{"compound": "SiO2 film on Si3N4", "system": "added As atom (bonded to 1 O at 1.80 Å and 2 N at 1.81 to 2.04 Å; 0.4 Å into the amorphous Si3N4 from the interface) at a Si dangling bond (backed by two N and one O) with As in place of the Si (charge 0; 0.4 Å into the amorphous Si3N4 from the interface) in a stack", "method": "r2SCAN ΔSCF on HSE06 geometries", "remark": "atoms' shifts narrowly missed their lab check; one small model of the interface", "EB(As 3d, solid, from a-Si3N4 VBM) − EB(As 3d, AsH3 gas, from E_vac) [eV]": -6.02}